formula; system; functional; remark; gain of s electrons in the atom's sphere (relative to the same atom without the defect)
amorphous-phase Ga₂O₃; "Ga atom (with a share of the trapped electrons; neighbours O at 1.90, 1.94 and 2.01 Å; H at 2.07 Å; nearest metal Ga at 2.49 Å; 1.44 Å from the defect) at an O vacancy holding one H (charge -1; as H on metal; the missing O was bonded to 3 Ga; nearest metals Ga at 1.4 Å, Ga at 1.7 Å, Ga at 2.1 Å, Ga at 3.1 Å and Ga at 3.5 Å)"; DFT (r2SCAN); "a learned potential made the glass; metals trap two of the electrons"; 0.12
Ga-Zn-O in the amorphous phase (Ga:Zn at. ratio 1:2); "Ga atom (with a share of the trapped electrons; neighbours O at 1.88, 1.95 and 1.97 Å; nearest metal Zn at 2.40 Å; 5.83 Å from the defect) at interstitial H (charge -1; as a hydroxyl; nearest metals Zn at 2.2 Å, Zn at 2.4 Å, Zn at 2.5 Å, Zn at 2.6 Å and Zn at 2.7 Å)"; DFT (r2SCAN); "a learned potential made the glass; metals trap two of the electrons, and in HSE06 such forms are almost never as stable as charge +1; includes a lasting rearrangement of the glass"; 0.15